DFT results

Crystal & Case & Theory & Remark & Bulk-to-segregation-site energy difference for the solute, substitutional in bulk MoSi$_2$ as reference (negative = exothermic segregation) [eV] \\
\hline
Co replacing Mo at the (114)[1$\bar{1}$0] STGB in C11b MoSi$_2$ & solute on the Mo site 2.6 Å away from the interface plane, boundary area of 0.81 nm² per solute atom & r2SCAN & not checked against measurements & -0.46 \\